Calculated properties

At the r2SCAN meta-GGA level, tetragonal Si2 Ta1 (No. 139) shows a density of states N(E) averaged over approximately E$_F$ ± 0.2 eV of 0.257 states/eV per atom and a ⟨v$_F$⟩ of 8.173 10⁵ m/s. At the r2SCAN meta-GGA level, carbon at the nitrogen position (site 1 of 8) in monoclinic Ge3 N8 Si2 Sn1 (No. 6) (dopant: C, 6.25%) shows a unit-cell edge length a of 7.972 Å, a cell length b of 3.069 Å, a unit-cell edge length c of 8.145 Å, an average nearest-neighbor distance at the 3-coordinate dopant site of 1.939 Å and a ΔV/V (per-atom volumes) of 1.095 %. According to DFT (PBEsol), the (100) facet of orthorhombic Cs1 P2 S6 Tl1 (No. 44) (d$_{slab}$ = 10.6 Å) has a specific surface energy of 0.1 J/m^2. According to DFT-LDA, a 2D sheet of tetragonal Au1 Br1 (No. 138) (4L) (remark: doubtful) has a hole effective mass (harmonic mean over directions) of 0.693 mₑ. According to HSE06 hybrid DFT, B1 RbCl has a calculated largest E$_g$ near the Fermi energy of 6.382 eV and a calculated E$_{LUMO}$ − E$_{HOMO}$ of 6.382 eV. As measured, RbCl (Fm-3m) has a band gap of 8.3 eV. At the r²SCAN+D3(BJ)-ATM level, a sheet of WVS4 (C2/m) (4 layers) shows a calculated VBM–CBM gap of 0.0 eV. According to DFT-LDA, the (10$\bar{1}$0) facet of hexagonal InGaO$_3$ (No. 194) (d$_{slab}$ = 11.4 Å) has an average nearest-neighbour interatomic distance of 1.952 Å, a geometric slab thickness excluding atomic radii of 10.62 Å and a shortest nearest-neighbor distance of 1.812 Å. At the HSE06 hybrid DFT level, orthorhombic Ga1 In1 S2 Te1 (No. 44) shows a calculated VBM–CBM gap of 2.7 eV. At the DFT (PBE) level, monoclinic Hf2 N4 Ti1 Zr1 (No. 10) shows a ΔE$_f$ of -1.8 eV per atom. According to MS2, monoclinic F1 Li2 Mn1 O2 (No. 9) has a magnetic moment per atom of 0.7 Bohr magnetons per atom. According to DFT (PBE), a sheet of W2Mo2SeS3Te4 has an electron effective mass of 0.78 mₑ. At the r2SCAN meta-GGA level, B1 NbC shows a ΔE$_f$ of -0.7 eV per atom. In experiments on it, the formation enthalpy is -33.7 kcal/mol (B1, 298 K).